| crystal | case | functional | remark | ground-state Si partial charge from intrinsic atomic orbitals [e] |
|---|---|---|---|---|
| SiO2 on Si(110) | Si atom (bonded to 1 F at 1.57 Å and 3 O at 1.58 to 1.61 Å; bonded to the added F; 4.3 Å into the amorphous SiO2 from the interface) at a Si dangling bond (backed by three O) with added F (charge 0; 4.6 Å into the amorphous SiO2 from the interface) in a stack | DFT-HSE06 | one small model of the interface | 1.92 |